{"compound": "one Pb atom on free-standing monolayer 1T-TiS2 with one S vacancy in the upper face", "system": "where it lands from below", "method": "r²SCAN+rVV10", "Bader charge of Pb [e]": 1.06, "shortest Pb-S distance [Å]": 2.66, "shortest Pb-Ti distance [Å]": 3.25}